NaLiTaNbS₆ in R3 was studied in PBEsol, where its volume equals 20.0 Å³ per atom.
Within vdW-DF, a 2D sheet of InGaS₂ in R3m (1 layer thick) is found to have a hole mass (harmonic mean over directions) of 2.611 m_e.